Relaxed structures from a DFT study of Ni on Ge's site at the perfect screw dislocation in Ge (Fd-3m)

They can include metastable forms and reference structures, such as a clean host or a free molecule. Learned potentials proposed many of the starting structures, and made any amorphous part.

The defect in the dipole's cell (Ge575Ni, charge -1, net moment 1 μB), relaxed in r2SCAN:
576
Lattice="21.2816 -19.7002 2.0054 20.7081 19.7002 -2.014 0 0 16.0607" pbc="T T T"
Ge 30.174 10.247 -0.996
Ge 27.84 9.473 -0.764
Ge 13.865 6.911 -0.665
Ge 13.867 9.371 -0.729
Ge 25.524 6.192 -0.558
Ge 16.186 10.21 -0.584
Ge 23.175 10.285 -0.562
Ge 25.486 13.588 -0.6
Ge 18.554 6.139 -0.49
Ge 20.869 6.982 -0.478
Ge 20.856 9.442 -0.52
Ge 16.178 12.67 -0.543
Ge 23.164 12.746 -0.508
Ge 18.494 13.509 -0.466
Ge 18.589 3.681 -0.345
Ge 18.463 15.968 -0.321
Ge 20.771 16.822 -0.304
Ge 14.191 -0.474 0.046
Ge 16.45 0.38 -0.037
Ge 40.792 0.398 0.021
Ge 20.712 19.278 -0.044
Ge 5.835 0.471 0.088
Ge 30.071 0.521 0.299
Ge 25.736 -3.663 0.372
Ge 14.118 -2.939 0.371
Ge 5.714 2.921 0.373
Ge 36.066 3.614 0.413
Ge 28.043 -2.823 0.521
Ge 33.754 2.74 0.541
Ge 8.046 3.674 0.626
Ge 11.827 -6.297 0.749
Ge 11.838 -3.877 0.668
Ge 8.046 6.154 0.726
Ge 30.448 -6.988 0.856
Ge 31.354 6.959 0.889
Ge 10.358 9.428 0.997
Ge 31.36 9.423 0.959
Ge 9.473 -6.991 1.089
Ge 10.36 6.96 1.083
Ge 32.766 -6.199 1.192
Ge 29.005 6.254 1.226
Ge 12.692 10.208 1.233
Ge 29.001 3.827 1.31
Ge 26.678 10.286 1.293
Ge 7.061 -2.776 1.443
Ge 12.753 2.801 1.399
Ge 15.049 6.112 1.393
Ge 17.359 9.405 1.441
Ge 24.35 9.47 1.428
Ge 26.674 12.755 1.354
Ge 15.001 13.492 1.449
Ge 32.552 -3.762 1.497
Ge 15.071 3.649 1.546
Ge 22.043 6.167 1.538
Ge 17.371 6.945 1.49
Ge 24.36 7.01 1.461
Ge 19.677 10.245 1.487
Ge 19.663 12.704 1.535
Ge 21.978 13.546 1.525
Ge 4.745 -3.643 1.57
Ge 26.713 2.911 1.587
Ge 34.951 -2.97 1.665
Ge 10.754 -0.567 1.673
Ge 19.765 2.857 1.698
Ge 22.072 3.706 1.676
Ge 21.941 16.004 1.672
Ge 34.93 -0.519 1.943
Ge 26.65 0.451 1.911
Ge 17.544 -0.453 2.032
Ge 24.39 -0.401 1.986
Ge 2.287 0.44 1.994
Ge 12.971 0.372 1.96
Ge 19.846 0.402 1.978
Ge 37.26 0.352 2.017
Ge 6.971 -0.341 2.118
Ge 20.031 -16.845 2.285
Ge 22.339 -15.986 2.302
Ge 22.252 -3.697 2.293
Ge 17.6 -2.911 2.273
Ge 24.563 -2.848 2.332
Ge 22.321 -13.525 2.434
Ge 19.96 -7.001 2.432
Ge 22.275 -6.155 2.438
Ge 15.291 -3.756 2.381
Ge 37.239 2.806 2.373
Ge 4.545 3.747 2.386
Ge 17.655 -12.77 2.48
Ge 24.637 -12.679 2.506
Ge 17.65 -10.307 2.529
Ge 24.642 -10.215 2.536
Ge 19.968 -9.462 2.48
Ge 15.303 -6.214 2.522
Ge 29.492 -3.542 2.523
Ge 15.335 -13.615 2.576
Ge 26.976 -6.896 2.593
Ge 10.625 -2.893 2.614
Ge 12.986 -9.502 2.74
Ge 26.96 -9.36 2.669
Ge 12.99 -7.05 2.743
Ge 32.55 3.625 2.678
Ge 29.301 -6.034 2.768
Ge 9.2 3.009 2.759
Ge 32.549 6.097 2.816
Ge 30.174 0.513 2.949
Ge 9.101 0.598 3.046
Ge 30.177 10.26 3.024
Ge 33.965 -7.037 3.22
Ge 8.299 -6.133 3.168
Ge 30.215 2.945 3.225
Ge 11.549 6.12 3.161
Ge 8.314 -3.657 3.286
Ge 11.552 3.648 3.309
Ge 27.851 7.008 3.293
Ge 13.86 9.408 3.289
Ge 27.847 9.471 3.278
Ni 31.573 -2.901 3.384
Ge 13.871 6.94 3.358
Ge 16.187 10.221 3.432
Ge 25.481 13.576 3.402
Ge 18.547 6.132 3.522
Ge 25.527 6.195 3.465
Ge 20.864 6.976 3.533
Ge 20.852 9.436 3.492
Ge 23.171 10.277 3.451
Ge 16.174 12.681 3.467
Ge 23.162 12.737 3.503
Ge 36.256 -3.747 3.615
Ge 3.538 -2.838 3.639
Ge 16.265 2.82 3.612
Ge 25.55 3.737 3.591
Ge 18.49 13.518 3.551
Ge 38.571 -2.911 3.705
Ge 23.244 2.89 3.705
Ge 18.578 3.671 3.665
Ge 18.457 15.978 3.696
Ge 20.766 16.826 3.717
Ge 28.003 -0.349 3.847
Ge 38.525 -0.453 3.956
Ge 3.376 -0.392 3.991
Ge 21.016 -0.422 4.015
Ge 16.311 0.372 3.984
Ge 23.302 0.434 3.983
Ge 40.828 0.401 4.001
Ge 20.689 19.281 3.999
Ge 13.991 -0.489 4.095
Ge 33.87 0.311 4.072
Ge 5.635 0.461 4.069
Ge 23.522 -16.805 4.279
Ge 18.848 -16.038 4.328
Ge 18.774 -3.731 4.296
Ge 21.083 -2.877 4.268
Ge 18.794 -6.19 4.434
Ge 25.826 -3.636 4.38
Ge 14.114 -2.938 4.385
Ge 28.191 -2.791 4.445
Ge 31.712 -0.806 4.42
Ge 5.713 2.926 4.389
Ge 36.045 3.621 4.444
Ge 18.829 -13.574 4.466
Ge 25.814 -13.493 4.516
Ge 21.147 -12.723 4.452
Ge 21.145 -10.26 4.49
Ge 23.466 -9.414 4.527
Ge 16.479 -7.031 4.516
Ge 23.466 -6.95 4.468
Ge 14.166 -12.794 4.632
Ge 16.481 -9.491 4.553
Ge 25.789 -6.101 4.558
Ge 11.78 -3.689 4.644
Ge 33.722 2.761 4.599
Ge 28.135 -12.668 4.686
Ge 14.166 -10.337 4.697
Ge 28.142 -10.205 4.693
Ge 7.992 3.868 4.679
Ge 30.48 -6.92 4.836
Ge 11.782 -6.17 4.75
Ge 8.004 6.291 4.753
Ge 30.468 -9.395 4.939
Ge 31.361 6.942 4.891
Ge 31.358 9.41 4.967
Ge 10.364 9.457 5.001
Ge 9.467 -6.972 5.114
Ge 10.357 6.99 5.084
Ge 32.812 -6.141 5.162
Ge 32.851 -3.662 5.16
Ge 29.049 6.132 5.247
Ge 12.684 10.264 5.25
Ge 26.66 10.31 5.304
Ge 7.071 -2.817 5.423
Ge 12.764 2.762 5.446
Ge 29.06 3.648 5.35
Ge 15.049 6.095 5.403
Ge 24.343 9.469 5.443
Ge 26.656 12.767 5.372
Ge 17.37 6.939 5.505
Ge 24.351 7.009 5.476
Ge 17.36 9.402 5.454
Ge 19.68 10.243 5.5
Ge 19.669 12.705 5.546
Ge 15.01 13.499 5.472
Ge 21.986 13.549 5.537
Ge 4.751 -3.663 5.57
Ge 26.723 2.909 5.601
Ge 15.08 3.626 5.564
Ge 22.036 6.17 5.551
Ge 35.142 -2.921 5.657
Ge 9.07 0.554 5.688
Ge 19.757 2.858 5.708
Ge 22.064 3.711 5.685
Ge 21.953 16.01 5.684
Ge 26.86 0.459 5.879
Ge 17.54 -0.457 5.994
Ge 35.193 -0.461 5.955
Ge 6.855 -0.387 5.982
Ge 24.536 -0.392 5.992
Ge 19.824 0.402 5.962
Ge 37.444 0.391 6.028
Ge 12.853 0.326 6.124
Ge 2.283 0.436 6.062
Ge 20.044 -16.844 6.292
Ge 22.351 -15.993 6.31
Ge 22.282 -3.687 6.3
Ge 17.592 -2.912 6.276
Ge 24.609 -2.84 6.334
Ge 22.33 -13.532 6.445
Ge 15.287 -3.761 6.397
Ge 37.282 2.83 6.375
Ge 4.54 3.743 6.399
Ge 17.652 -12.764 6.499
Ge 24.645 -12.686 6.52
Ge 17.652 -10.301 6.545
Ge 24.642 -10.226 6.549
Ge 19.971 -9.455 6.498
Ge 19.968 -6.994 6.45
Ge 15.303 -6.219 6.527
Ge 22.287 -6.147 6.453
Ge 15.332 -13.612 6.604
Ge 26.97 -6.936 6.606
Ge 29.326 -3.634 6.635
Ge 9.201 2.88 6.624
Ge 12.98 -9.5 6.723
Ge 26.968 -9.403 6.679
Ge 12.98 -7.039 6.706
Ge 32.506 3.628 6.73
Ge 29.294 -6.106 6.79
Ge 10.624 -3.021 6.777
Ge 32.526 6.104 6.841
Ge 31.732 -0.586 7.02
Ge 30.174 10.247 7.032
Ge 10.723 -0.611 7.06
Ge 33.955 -6.96 7.247
Ge 8.277 -6.129 7.192
Ge 31.684 -3.007 7.21
Ge 11.527 6.121 7.163
Ge 8.272 -3.658 7.335
Ge 11.511 3.644 7.288
Ge 27.84 7.019 7.254
Ge 13.861 9.388 7.28
Ge 27.84 9.472 7.26
Ge 30.198 2.865 7.398
Ge 13.862 6.923 7.354
Ge 16.185 10.212 7.444
Ge 25.484 13.587 7.43
Ge 18.554 6.14 7.539
Ge 25.526 6.188 7.469
Ge 20.855 9.443 7.51
Ge 23.174 10.285 7.468
Ge 16.18 12.672 7.482
Ge 23.162 12.747 7.523
Ge 36.296 -3.748 7.646
Ge 3.56 -2.842 7.644
Ge 16.283 2.826 7.637
Ge 25.545 3.73 7.604
Ge 20.869 6.983 7.552
Ge 18.496 13.511 7.564
Ge 38.592 -2.904 7.745
Ge 23.236 2.888 7.708
Ge 18.589 3.681 7.683
Ge 18.478 15.969 7.717
Ge 20.781 16.823 7.734
Ge 33.866 0.325 7.923
Ge 23.293 0.429 7.943
Ge 38.53 -0.451 8.023
Ge 3.516 -0.393 8.013
Ge 20.99 -0.422 7.999
Ge 27.868 -0.386 8.027
Ge 16.449 0.379 7.99
Ge 40.811 0.407 8.046
Ge 20.715 19.279 7.988
Ge 14.191 -0.474 8.075
Ge 5.835 0.471 8.118
Ge 23.514 -16.805 8.305
Ge 18.875 -16.014 8.336
Ge 18.77 -3.725 8.301
Ge 21.082 -2.877 8.268
Ge 18.787 -6.186 8.446
Ge 25.775 -3.658 8.416
Ge 14.116 -2.939 8.399
Ge 30.078 0.551 8.376
Ge 5.714 2.921 8.403
Ge 36.075 3.629 8.444
Ge 18.845 -13.559 8.477
Ge 25.812 -13.498 8.54
Ge 21.158 -12.716 8.461
Ge 21.15 -10.258 8.503
Ge 23.467 -9.415 8.54
Ge 16.47 -7.03 8.531
Ge 23.463 -6.956 8.486
Ge 28.098 -2.817 8.547
Ge 16.475 -9.491 8.568
Ge 25.784 -6.12 8.572
Ge 33.765 2.758 8.577
Ge 14.148 -12.78 8.652
Ge 14.148 -10.31 8.709
Ge 28.131 -10.204 8.742
Ge 11.836 -3.877 8.696
Ge 8.046 3.673 8.655
Ge 28.125 -12.658 8.754
Ge 11.826 -6.297 8.778
Ge 8.046 6.153 8.754
Ge 30.468 -6.956 8.875
Ge 31.352 6.966 8.918
Ge 30.466 -9.424 8.964
Ge 10.358 9.425 9.025
Ge 31.36 9.428 8.988
Ge 9.473 -6.991 9.118
Ge 10.36 6.958 9.11
Ge 32.784 -6.156 9.245
Ge 28.989 3.857 9.337
Ge 28.997 6.276 9.254
Ge 12.696 10.194 9.256
Ge 26.678 10.285 9.32
Ge 32.783 -3.683 9.366
Ge 12.751 2.802 9.426
Ge 15.047 6.114 9.413
Ge 26.674 12.754 9.383
Ge 7.057 -2.778 9.475
Ge 17.369 6.945 9.519
Ge 24.36 7.008 9.488
Ge 17.356 9.405 9.471
Ge 24.35 9.469 9.456
Ge 19.675 10.245 9.518
Ge 15.008 13.483 9.483
Ge 4.741 -3.644 9.602
Ge 26.71 2.917 9.62
Ge 15.07 3.65 9.569
Ge 22.044 6.166 9.566
Ge 19.661 12.704 9.567
Ge 21.976 13.546 9.557
Ge 35.11 -2.936 9.652
Ge 10.753 -0.568 9.702
Ge 19.764 2.856 9.726
Ge 22.072 3.705 9.702
Ge 21.937 16.003 9.714
Ge 34.994 -0.485 9.948
Ge 26.637 0.452 9.936
Ge 24.379 -0.398 10.016
Ge 2.289 0.438 10.026
Ge 12.971 0.372 9.988
Ge 19.846 0.401 10.002
Ge 37.308 0.374 10.041
Ge 17.544 -0.453 10.058
Ge 6.968 -0.342 10.149
Ge 20.04 -16.837 10.312
Ge 22.346 -15.983 10.331
Ge 22.245 -3.698 10.317
Ge 17.601 -2.911 10.296
Ge 15.292 -3.755 10.406
Ge 24.551 -2.845 10.352
Ge 37.258 2.824 10.399
Ge 4.543 3.74 10.417
Ge 22.323 -13.524 10.463
Ge 17.659 -12.763 10.51
Ge 24.637 -12.683 10.536
Ge 19.969 -9.459 10.51
Ge 19.96 -6.999 10.462
Ge 22.275 -6.155 10.466
Ge 15.34 -13.605 10.607
Ge 17.652 -10.302 10.558
Ge 24.638 -10.222 10.566
Ge 26.96 -6.917 10.633
Ge 15.303 -6.213 10.55
Ge 10.625 -2.894 10.644
Ge 26.954 -9.375 10.703
Ge 29.314 -3.646 10.697
Ge 32.55 3.639 10.708
Ge 12.987 -9.499 10.769
Ge 12.99 -7.048 10.772
Ge 29.299 -6.12 10.823
Ge 9.198 3.005 10.789
Ge 32.546 6.107 10.846
Ge 30.089 0.597 10.999
Ge 9.1 0.595 11.077
Ge 30.176 10.263 11.054
Ge 33.979 -7.054 11.249
Ge 8.299 -6.133 11.197
Ge 11.547 6.114 11.19
Ge 8.314 -3.657 11.316
Ge 30.196 3.007 11.263
Ge 11.551 3.643 11.338
Ge 27.846 7.018 11.325
Ge 13.862 9.391 11.317
Ge 27.845 9.478 11.31
Ge 31.62 -2.892 11.394
Ge 13.872 6.928 11.384
Ge 25.482 13.573 11.432
Ge 25.524 6.199 11.495
Ge 20.852 9.434 11.521
Ge 16.184 10.215 11.465
Ge 23.171 10.275 11.48
Ge 16.171 12.676 11.506
Ge 23.162 12.736 11.533
Ge 16.263 2.821 11.64
Ge 25.543 3.741 11.621
Ge 18.546 6.13 11.551
Ge 20.863 6.974 11.562
Ge 18.486 13.516 11.586
Ge 36.274 -3.759 11.654
Ge 38.581 -2.914 11.748
Ge 3.535 -2.841 11.676
Ge 23.238 2.892 11.735
Ge 18.577 3.67 11.693
Ge 18.436 15.975 11.749
Ge 20.751 16.823 11.761
Ge 27.957 -0.342 11.898
Ge 38.534 -0.455 11.992
Ge 3.373 -0.395 12.025
Ge 21.006 -0.421 12.043
Ge 16.311 0.373 12.011
Ge 23.288 0.437 12.012
Ge 40.833 0.4 12.036
Ge 20.682 19.277 12.038
Ge 13.991 -0.489 12.124
Ge 33.959 0.364 12.075
Ge 5.632 0.456 12.102
Ge 23.52 -16.808 12.31
Ge 18.766 -3.731 12.322
Ge 21.07 -2.877 12.291
Ge 18.862 -16.027 12.357
Ge 25.741 -3.641 12.428
Ge 14.116 -2.938 12.413
Ge 31.743 -0.578 12.364
Ge 5.709 2.92 12.422
Ge 18.835 -13.567 12.496
Ge 25.808 -13.503 12.547
Ge 21.151 -12.721 12.482
Ge 21.143 -10.26 12.52
Ge 16.478 -7.03 12.545
Ge 23.455 -6.954 12.501
Ge 18.792 -6.19 12.463
Ge 28.056 -2.781 12.541
Ge 36.066 3.641 12.472
Ge 16.481 -9.49 12.583
Ge 23.461 -9.417 12.558
Ge 25.774 -6.109 12.594
Ge 33.747 2.794 12.621
Ge 14.166 -12.789 12.663
Ge 28.128 -12.686 12.717
Ge 14.166 -10.333 12.727
Ge 28.129 -10.229 12.728
Ge 11.782 -3.689 12.673
Ge 7.989 3.858 12.711
Ge 11.783 -6.169 12.78
Ge 7.998 6.278 12.786
Ge 30.46 -6.983 12.905
Ge 31.358 6.947 12.924
Ge 30.456 -9.444 12.981
Ge 10.359 9.427 13.044
Ge 31.358 9.414 12.998
Ge 9.467 -6.97 13.145
Ge 10.353 6.967 13.12
Ge 32.817 -6.301 13.238
Ge 29.042 6.149 13.284
Ge 12.689 10.201 13.298
Ge 26.66 10.31 13.339
Ge 32.809 -3.884 13.351
Ge 29.047 3.671 13.393
Ge 15.049 6.093 13.436
Ge 26.657 12.767 13.404
Ge 7.073 -2.819 13.455
Ge 12.763 2.761 13.476
Ge 17.37 6.936 13.536
Ge 24.35 7.01 13.507
Ge 17.36 9.399 13.486
Ge 24.343 9.47 13.474
Ge 19.68 10.241 13.53
Ge 14.996 13.485 13.51
Ge 4.754 -3.665 13.603
Ge 26.712 2.92 13.634
Ge 15.081 3.624 13.595
Ge 22.034 6.17 13.582
Ge 19.668 12.702 13.578
Ge 21.986 13.548 13.567
Ge 35.087 -2.949 13.661
Ge 9.07 0.55 13.719
Ge 19.755 2.858 13.739
Ge 22.061 3.712 13.717
Ge 21.954 16.008 13.716
Ge 26.827 0.473 13.925
Ge 17.537 -0.455 14.025
Ge 35.171 -0.485 13.991
Ge 6.855 -0.389 14.013
Ge 24.509 -0.388 14.026
Ge 19.821 0.402 13.994
Ge 2.278 0.432 14.097
Ge 37.43 0.368 14.06
Ge 12.854 0.325 14.155
Ge 20.045 -16.846 14.324
Ge 22.35 -15.996 14.342
Ge 22.242 -3.689 14.334
Ge 17.591 -2.91 14.307
Ge 15.286 -3.76 14.428
Ge 24.549 -2.837 14.376
Ge 37.273 2.814 14.405
Ge 4.535 3.736 14.431
Ge 22.327 -13.536 14.477
Ge 17.658 -12.757 14.529
Ge 19.97 -9.454 14.529
Ge 19.962 -6.995 14.481
Ge 22.277 -6.149 14.484
Ge 15.34 -13.598 14.634
Ge 24.641 -12.693 14.551
Ge 17.652 -10.297 14.576
Ge 24.633 -10.234 14.58
Ge 26.95 -6.951 14.64
Ge 15.303 -6.219 14.558
Ge 26.957 -9.417 14.711
Ge 12.98 -7.038 14.737
Ge 29.257 -3.652 14.672
Ge 9.201 2.876 14.658
Ge 12.98 -9.499 14.754
Ge 29.27 -6.129 14.836
Ge 10.627 -3.023 14.808
Ge 32.508 3.627 14.756
Ge 32.525 6.103 14.87
Ge 31.718 -0.665 15.005
Ge 10.725 -0.612 15.091
Ge 8.278 -6.129 15.224
Ge 11.528 6.113 15.2
Ge 33.967 -7.049 15.305
Ge 31.608 -3.081 15.303
Ge 11.512 3.639 15.323
Ge 27.84 7.02 15.295
Ge 8.276 -3.659 15.366
Ge 30.2 2.851 15.415
Ge 25.541 3.735 15.641
Ge 36.193 -3.762 15.701
Ge 3.561 -2.843 15.675
Ge 16.283 2.827 15.67
Ge 23.232 2.89 15.742
Ge 38.522 -2.917 15.79
Ge 33.835 0.296 15.949
Ge 3.516 -0.394 16.045
Ge 20.984 -0.422 16.034
Ge 27.848 -0.397 16.045
Ge 23.285 0.433 15.984
Ge 38.503 -0.463 16.065
Ge 23.509 -16.81 16.338
Ge 18.762 -3.725 16.338
Ge 21.07 -2.876 16.311
Ge 18.868 -16.025 16.368
Ge 18.84 -13.567 16.508
Ge 21.153 -12.722 16.493
Ge 21.145 -10.264 16.534
Ge 23.453 -6.962 16.515
Ge 18.784 -6.186 16.479
Ge 25.806 -13.506 16.572
Ge 16.474 -9.492 16.6
Ge 23.461 -9.42 16.572
Ge 16.468 -7.031 16.563
Ge 25.769 -6.121 16.602
Ge 14.148 -12.781 16.683
Ge 14.147 -10.311 16.741
Ge 28.117 -12.67 16.785
Ge 28.12 -10.22 16.773
Ge 30.451 -9.447 16.997
